Simulation summary

| crystal | case | theory | remark | bond dissociation energy at 0 K [eV] |
|---|---|---|---|---|
| gas-phase dissociation TaCl5(NMe3) → TaCl5 + NMe3 | - | PBE0-D3(BJ)//ωB97X-D3(BJ) | not checked against measurements | 1.02 |
| gas-phase dissociation C6F14 → n-C4F9 + C2F5 | parent molecule: perfluorohexane | B2GP-PLYP-D3(BJ)//ωB97X-D3(BJ) | not checked against measurements | 3.53 |
| the gas-phase dissociation SiCl3(SH) → SiCl3 + SH | - | B2GP-PLYP-D3(BJ)//ωB97X-D3(BJ) | not checked against measurements | 3.74 |
| gas-phase dissociation MoO(acac)2 → MoO(acac) + acac | acac: acetylacetonato | r2SCAN-D4//ωB97X-D3(BJ) | not checked against measurements; a ground state's spin is unsure | 4.05 |
| reaction BCl2(OSiH3)(g) → BCl2(g) + SiH3O(g) | - | PBE0-D3(BJ)//ωB97X-D3(BJ) | not checked against measurements | 6.19 |
| reaction RuH(CO)2(g) → RuH(CO)(g) + CO(g) | - | ωB97M-V//ωB97X-D3(BJ) | not checked against measurements | 1.54 |
| gas-phase dissociation B(iPr)Cl2 → B(iPr)Cl + Cl | - | PBE0-D3(BJ)//ωB97X-D3(BJ) | not checked against measurements | 5.14 |
| gas-phase dissociation SiH3(OSiMe3) → SiH2(OSiMe3) + H | - | PBE0-D3(BJ)//ωB97X-D3(BJ) | not checked against measurements | 3.73 |
| the gas-phase dissociation SnCl2(NH2) → SnCl2 + NH2 | - | r2SCAN-D4//ωB97X-D3(BJ) | not checked against measurements | 1.31 |
| gas-phase dissociation iPrCp → C8H10 (SMILES CC(C)C1=CC=C[C]1) + H | parent molecule: isopropylcyclopentadienyl radical | B2GP-PLYP-D3(BJ)//ωB97X-D3(BJ) | not checked against measurements | 4.81 |
| IrOCl → IrO + Cl (gas phase) | - | CCSD(T)//ωB97X-D3(BJ) | not checked against measurements; some of this molecule's thresholds have a large triples correction; spin-contaminated; a ground state's spin is unsure | 4.32 |
| gas-phase dissociation TeMe(SiH3) → Te(SiH3) + CH3 | - | r2SCAN-D4//ωB97X-D3(BJ) | not checked against measurements | 2.01 |
| gas-phase dissociation SH(OMe) → SH + OCH3 | - | CCSD(T)//ωB97X-D3(BJ) | not checked against measurements | 2.53 |
| SbClBr → SbBr + Cl (gas phase) | - | CCSD(T)//ωB97X-D3(BJ) | not checked against measurements | 3.11 |
| Pt + O dissociation channel of the isolated PtO molecule | - | B2GP-PLYP-D3(BJ)//ωB97X-D3(BJ) | not checked against measurements; includes a large, rough spin-orbit shift; a ground state's spin is unsure | 4.08 |
| reaction BF(OH)2(g) → BF(OH)(g) + OH(g) | - | PBE0-D3(BJ)//ωB97X-D3(BJ) | not checked against measurements | 6.16 |
| the gas-phase dissociation HSCH2CH2SH → HSCH2CH2S + H | parent molecule: 1,2-ethanedithiol | ωB97M-V//ωB97X-D3(BJ) | not checked against measurements | 3.68 |
| gas-phase dissociation ZnMeF → ZnF + CH3 | - | B2GP-PLYP-D3(BJ)//ωB97X-D3(BJ) | not checked against measurements | 3.18 |
| reaction Ge(OH)4(g) → Ge(OH)3(g) + OH(g) | - | PBE0-D3(BJ)//ωB97X-D3(BJ) | not checked against measurements | 4.29 |
| gas-phase dissociation Mn(MeCp)(CO)3 → Mn(MeCp)(CO)2 + CO | - | PBE0-D3(BJ)//ωB97X-D3(BJ) | not checked against measurements; the double hybrid and the other functionals disagree; a ground state's spin is unsure | 2.05 |
| gas-phase dissociation Ta(NtBu)Br3 → Ta(NtBu)Br2 + Br | - | PBE0-D3(BJ)//ωB97X-D3(BJ) | not checked against measurements | 4.26 |
| gas-phase dissociation Mo(iPrCp)H → Mo(iPrCp) + H | - | r2SCAN-D4//ωB97X-D3(BJ) | not checked against measurements; a ground state's spin is unsure | 3.03 |
| gas-phase dissociation W(iPr)Cl5 → W(iPr)Cl4 + Cl | - | B2GP-PLYP-D3(BJ)//ωB97X-D3(BJ) | not checked against measurements | 2.11 |
| CoO2 → CoO + O (gas phase) | - | CCSD(T)//ωB97X-D3(BJ) | not checked against measurements; a ground state's spin is unsure | 3.28 |
| the gas-phase dissociation FeMe2 → FeMe + CH3 | - | ωB97M-V//ωB97X-D3(BJ) | not checked against measurements | 2.50 |
| gas-phase dissociation AlMe2(SiH3) → AlMe(SiH3) + CH3 | - | B2GP-PLYP-D3(BJ)//ωB97X-D3(BJ) | not checked against measurements | 3.36 |
| gas-phase dissociation Y(MeCp) → Y + MeCp | - | PBE0-D3(BJ)//ωB97X-D3(BJ) | not checked against measurements; a ground state's spin is unsure; an atom's spin-orbit lowering may be too small | 3.89 |
| gas-phase dissociation nPrSH → nPr + SH | parent molecule: 1-propanethiol | r2SCAN-D4//ωB97X-D3(BJ) | not checked against measurements | 2.90 |
| gas-phase dissociation InCl2(OEt) → InCl(OEt) + Cl | - | ωB97M-V//ωB97X-D3(BJ) | not checked against measurements | 3.75 |
| gas-phase dissociation nPrCOOH → CH3CH2CHC(O)OH + H | parent molecule: butyric acid | B2GP-PLYP-D3(BJ)//ωB97X-D3(BJ) | not checked against measurements | 3.89 |
| the gas-phase dissociation RhFCl → RhCl + F | - | B2GP-PLYP-D3(BJ)//ωB97X-D3(BJ) | not checked against measurements | 3.90 |
| gas-phase dissociation Mo(dmae)2 → Mo(dmae) + dmae | dmae: 2-dimethylaminoethoxo | r2SCAN-D4//ωB97X-D3(BJ) | not checked against measurements; a ground state's spin is unsure | 4.63 |